DFT results

Task: estimate the r²SCAN+rVV10 result for Ba4SnSb (I4mm).
Answer: ratio of the two largest principal plasma energies (smaller/larger) 1, solar absorption efficiency of a flat surface 63 %, visible light transmission (VLT) at 200 nm film thickness 0.00 %, plasmonic quality factor −ε1/ε2 at 555 nm 0.00, reflectance at 555 nm 33 % and polarization contrast in reflectance at 555 nm 10 points

Task: estimate the r²SCAN result for Zr2TaTe6 (C2/m).
Answer: ratio of the two largest principal plasma energies (smaller/larger) 0.97, solar absorption efficiency of a flat surface 59 %, visible light transmission (VLT) at 10 nm film thickness 62 %, plasmonic quality factor −ε1/ε2 at 633 nm 0.00, reflectance at 633 nm 38 % and polarization contrast in reflectance at 633 nm 14 points

Task: estimate the r²SCAN result for TaGa3 (I4/mmm).
Answer: ratio of the two largest principal plasma energies (smaller/larger) 1, solar absorption efficiency of a flat surface 48 %, plasmonic quality factor −ε1/ε2 at 1064 nm 0.00, reflectance at 1064 nm 49 % and polarization contrast in reflectance at 1064 nm 5 points

Q: What does r²SCAN give for Zr10C9 (C2/c)?
A: The ratio of the two largest principal plasma energies (smaller/larger) is 0.83, the solar absorption efficiency of a flat surface is 52 %, the visible light transmission (VLT) at 10 nm film thickness is 31 %, the plasmonic quality factor −ε1/ε2 at 633 nm is 0.00, the reflectance at 633 nm is 44 % and the polarization contrast in reflectance at 633 nm is 2 points.

Task: estimate the r²SCAN result for Ba2Ag3In (Cm).
Answer: ratio of the two largest principal plasma energies (smaller/larger) 0.81, solar absorption efficiency of a flat surface 40 %, visible light transmission (VLT) at 10 nm film thickness 35 %, plasmonic quality factor −ε1/ε2 at 633 nm 0.46, reflectance at 633 nm 60 % and polarization contrast in reflectance at 633 nm 7 points

Task: estimate the r²SCAN result for LiY4Al3 (I4/mmm).
Answer: ratio of the two largest principal plasma energies (smaller/larger) 0.72, solar absorption efficiency of a flat surface 45 %, visible light transmission (VLT) at 10 nm film thickness 22 %, plasmonic quality factor −ε1/ε2 at 633 nm 0.08, reflectance at 633 nm 59 % and polarization contrast in reflectance at 633 nm 9 points

Q: What does r²SCAN give for Er2Rh12Ge7 (P-6)?
A: The ratio of the two largest principal plasma energies (smaller/larger) is 0.53, the solar absorption efficiency of a flat surface is 41 %, the visible light transmission (VLT) at 10 nm film thickness is 23 %, the plasmonic quality factor −ε1/ε2 at 633 nm is 0.16, the reflectance at 633 nm is 59 % and the polarization contrast in reflectance at 633 nm is 3 points.

Q: What does r²SCAN give for RhZn7 (Fm-3m)?
A: The ratio of the two largest principal plasma energies (smaller/larger) is 1, the solar absorption efficiency of a flat surface is 33 %, the visible light transmission (VLT) at 10 nm film thickness is 19 %, the plasmonic quality factor −ε1/ε2 at 633 nm is 0.188, the reflectance at 633 nm is 60 % and the polarization contrast in reflectance at 633 nm is 0 points.

Q: What does r²SCAN+rVV10 give for Ag7Sn (Fm-3m)?
A: The ratio of the two largest principal plasma energies (smaller/larger) is 1, the solar absorption efficiency of a flat surface is 18 %, the visible light transmission (VLT) at 10 nm film thickness is 33 %, the plasmonic quality factor −ε1/ε2 at 633 nm is 1.97, the reflectance at 633 nm is 83 % and the polarization contrast in reflectance at 633 nm is 0 points.

Q: What does r²SCAN give for Nb5Si3B (P6_3/mcm)?
A: The ratio of the two largest principal plasma energies (smaller/larger) is 0.87, the solar absorption efficiency of a flat surface is 41 %, the visible light transmission (VLT) at 10 nm film thickness is 22 %, the plasmonic quality factor −ε1/ε2 at 300 nm is 0.00, the reflectance at 300 nm is 46 % and the polarization contrast in reflectance at 300 nm is 1 points.

Task: estimate the r²SCAN+rVV10 result for PdGe2 (Pnnm).
Answer: ratio of the two largest principal plasma energies (smaller/larger) 0.74, solar absorption efficiency of a flat surface 42 %, visible light transmission (VLT) at 10 nm film thickness 18 %, plasmonic quality factor −ε1/ε2 at 633 nm 0.00, reflectance at 633 nm 49 % and polarization contrast in reflectance at 633 nm 7 points

Task: estimate the r²SCAN result for MnVS3 (P2_1/m).
Answer: ratio of the two largest principal plasma energies (smaller/larger) 0.61, solar absorption efficiency of a flat surface 63 %, visible light transmission (VLT) at 10 nm film thickness 45 %, plasmonic quality factor −ε1/ε2 at 633 nm 0.00, reflectance at 633 nm 34 % and polarization contrast in reflectance at 633 nm 10 points

Q: What does r²SCAN give for Hf2Ti3C4 (C2/m)?
A: The ratio of the two largest principal plasma energies (smaller/larger) is 0.85, the solar absorption efficiency of a flat surface is 53 %, the visible light transmission (VLT) at 10 nm film thickness is 29 %, the plasmonic quality factor −ε1/ε2 at 633 nm is 0.00, the reflectance at 633 nm is 43 % and the polarization contrast in reflectance at 633 nm is 10 points.

Task: estimate the r²SCAN result for Sn5SbTe4 (I4/mmm).
Answer: ratio of the two largest principal plasma energies (smaller/larger) 1, solar absorption efficiency of a flat surface 29 %, visible light transmission (VLT) at 200 nm film thickness 0.00 %, plasmonic quality factor −ε1/ε2 at 555 nm 0.75, reflectance at 555 nm 73 % and polarization contrast in reflectance at 555 nm 2 points

Q: What does r²SCAN give for KTa2Te4 (C2/m)?
A: The ratio of the two largest principal plasma energies (smaller/larger) is 0.53, the solar absorption efficiency of a flat surface is 66 %, the plasmonic quality factor −ε1/ε2 at 1550 nm is 0.00, the reflectance at 1550 nm is 39 % and the polarization contrast in reflectance at 1550 nm is 44 points.

Q: What does r²SCAN give for CaLaGe2 (Amm2)?
A: The ratio of the two largest principal plasma energies (smaller/larger) is 0.59, the solar absorption efficiency of a flat surface is 55 %, the visible light transmission (VLT) at 10 nm film thickness is 30 %, the plasmonic quality factor −ε1/ε2 at 633 nm is 0.00, the reflectance at 633 nm is 41 % and the polarization contrast in reflectance at 633 nm is 12 points.

Task: estimate the r²SCAN result for ZrSiS (P4/nmm).
Answer: ratio of the two largest principal plasma energies (smaller/larger) 1, solar absorption efficiency of a flat surface 54 %, visible light transmission (VLT) at 10 nm film thickness 29 %, plasmonic quality factor −ε1/ε2 at 633 nm 0.00, reflectance at 633 nm 44 % and polarization contrast in reflectance at 633 nm 1 points

Q: What does r²SCAN give for O3-NaTiO2 (R-3m)?
A: The ratio of the two largest principal plasma energies (smaller/larger) is 1, the solar absorption efficiency of a flat surface is 67 %, the visible light transmission (VLT) at 10 nm film thickness is 98 %, the plasmonic quality factor −ε1/ε2 at 633 nm is 0.00, the reflectance at 633 nm is 28 % and the polarization contrast in reflectance at 633 nm is 28 points.

Q: What does r²SCAN give for HfCoGe (Pnma)?
A: The ratio of the two largest principal plasma energies (smaller/larger) is 0.83, the solar absorption efficiency of a flat surface is 50 %, the visible light transmission (VLT) at 10 nm film thickness is 24.2 %, the plasmonic quality factor −ε1/ε2 at 555 nm is 0.00, the reflectance at 555 nm is 49 % and the polarization contrast in reflectance at 555 nm is 4 points.

Task: estimate the r²SCAN result for MnCoGe (Pnma).
Answer: ratio of the two largest principal plasma energies (smaller/larger) 0.90, solar absorption efficiency of a flat surface 46 %, visible light transmission (VLT) at 10 nm film thickness 21 %, plasmonic quality factor −ε1/ε2 at 633 nm 0.00, reflectance at 633 nm 55 % and polarization contrast in reflectance at 633 nm 4 points

Q: What does r²SCAN+rVV10 give for Zr5Sn3 (P63/mcm)?
A: The ratio of the two largest principal plasma energies (smaller/larger) is 0.68, the solar absorption efficiency of a flat surface is 48 %, the visible light transmission (VLT) at 10 nm film thickness is 23 %, the plasmonic quality factor −ε1/ε2 at 633 nm is 0.00, the reflectance at 633 nm is 53 % and the polarization contrast in reflectance at 633 nm is 11 points.

Q: What does r²SCAN give for MgIr2Sn2 (P-3m1)?
A: The ratio of the two largest principal plasma energies (smaller/larger) is 1, the solar absorption efficiency of a flat surface is 46 %, the visible light transmission (VLT) at 10 nm film thickness is 27 %, the plasmonic quality factor −ε1/ε2 at 633 nm is 0.00, the reflectance at 633 nm is 40 % and the polarization contrast in reflectance at 633 nm is 9 points.

Task: estimate the r²SCAN result for MnRhGe (Ima2).
Answer: ratio of the two largest principal plasma energies (smaller/larger) 0.71, solar absorption efficiency of a flat surface 47 %, visible light transmission (VLT) at 10 nm film thickness 25 %, plasmonic quality factor −ε1/ε2 at 633 nm 0.00, reflectance at 633 nm 50 % and polarization contrast in reflectance at 633 nm 2 points

Q: What does r²SCAN give for Zr5Sn3O (P6_3/mcm)?
A: The ratio of the two largest principal plasma energies (smaller/larger) is 0.57, the solar absorption efficiency of a flat surface is 49 %, the visible light transmission (VLT) at 200 nm film thickness is 0.00 %, the plasmonic quality factor −ε1/ε2 at 555 nm is 0.00, the reflectance at 555 nm is 47 % and the polarization contrast in reflectance at 555 nm is 4 points.

Q: What does r²SCAN give for Fe4Co5 (I4/mmm)?
A: The ratio of the two largest principal plasma energies (smaller/larger) is 0.96, the solar absorption efficiency of a flat surface is 35 %, the visible light transmission (VLT) at 10 nm film thickness is 27 %, the plasmonic quality factor −ε1/ε2 at 633 nm is 0.14, the reflectance at 633 nm is 53 % and the polarization contrast in reflectance at 633 nm is 0 points.

Task: estimate the r²SCAN result for U2RuGa8 (P4/mmm).
Answer: ratio of the two largest principal plasma energies (smaller/larger) 1, solar absorption efficiency of a flat surface 42 %, visible light transmission (VLT) at 200 nm film thickness 0.00 %, plasmonic quality factor −ε1/ε2 at 555 nm 0.00, reflectance at 555 nm 55 % and polarization contrast in reflectance at 555 nm 2 points

Task: estimate the r²SCAN result for Ru3Ge7 (Im-3m).
Answer: ratio of the two largest principal plasma energies (smaller/larger) 1, solar absorption efficiency of a flat surface 48 %, visible light transmission (VLT) at 200 nm film thickness 0.00 %, plasmonic quality factor −ε1/ε2 at 555 nm 0.00, reflectance at 555 nm 37 % and polarization contrast in reflectance at 555 nm 0 points

Task: estimate the r²SCAN+rVV10 result for Fe7Co (Im-3m).
Answer: ratio of the two largest principal plasma energies (smaller/larger) 1, solar absorption efficiency of a flat surface 39 %, visible light transmission (VLT) at 10 nm film thickness 24 %, plasmonic quality factor −ε1/ε2 at 633 nm 0.04, reflectance at 633 nm 53 % and polarization contrast in reflectance at 633 nm 0 points

Task: estimate the r²SCAN result for Li2Ni2Si (R-3m).
Answer: ratio of the two largest principal plasma energies (smaller/larger) 1, solar absorption efficiency of a flat surface 37 %, visible light transmission (VLT) at 10 nm film thickness 30 %, plasmonic quality factor −ε1/ε2 at 633 nm 0.44, reflectance at 633 nm 58 % and polarization contrast in reflectance at 633 nm 16 points

Task: estimate the r²SCAN result for ZrFe3Ge2 (P6_3/mmc).
Answer: ratio of the two largest principal plasma energies (smaller/larger) 1, solar absorption efficiency of a flat surface 43 %, visible light transmission (VLT) at 10 nm film thickness 26 %, plasmonic quality factor −ε1/ε2 at 633 nm 0.23, reflectance at 633 nm 59 % and polarization contrast in reflectance at 633 nm 1 points

Task: estimate the r²SCAN result for V2BC (Cmcm).
Answer: ratio of the two largest principal plasma energies (smaller/larger) 1, solar absorption efficiency of a flat surface 43 %, visible light transmission (VLT) at 10 nm film thickness 24 %, plasmonic quality factor −ε1/ε2 at 633 nm 0.08, reflectance at 633 nm 58 % and polarization contrast in reflectance at 633 nm 2 points

Q: What does r²SCAN give for TaRhP (Pnma)?
A: The ratio of the two largest principal plasma energies (smaller/larger) is 0.97, the solar absorption efficiency of a flat surface is 48 %, the visible light transmission (VLT) at 200 nm film thickness is 0.00 %, the plasmonic quality factor −ε1/ε2 at 555 nm is 0.00, the reflectance at 555 nm is 51 % and the polarization contrast in reflectance at 555 nm is 10 points.